tetragonal Zr₂MoN₂(001) surface (P4/nmm), slab: large
functional: DFT (r2SCAN)
ΔE_N* (r2SCAN): 0.66 eV

orthorhombic Mn₂ZnN(110) surface (Cmcm), slab: large
functional: DFT (r2SCAN)
ΔE_N* (r2SCAN): 0.31 eV
ΔE_O* (r2SCAN): -0.63 eV
E_ads(N) − E_ads(O) (r2SCAN): 0.946 eV

TaN (P-62m), (10-11) surface, slab: large
functional: DFT (r2SCAN)
ΔE_N* (r2SCAN): -1.63 eV

triclinic Fe₃Ga₃Si₂(10-1) surface (P-1), slab: large
functional: DFT (r2SCAN)
ΔE_N* (r2SCAN): -0.20 eV
ΔE_O* (r2SCAN): -0.79 eV
E_ads(N) − E_ads(O) (r2SCAN): 0.592 eV

Hf6N5 (C2/m)
functional: DFT (r2SCAN)
ΔE_N* (r2SCAN): -3.75 eV

Ti3VC2Sb2 (P3m1), (0001) surface
functional: DFT (r2SCAN)
ΔE_N* (r2SCAN): -1.17 eV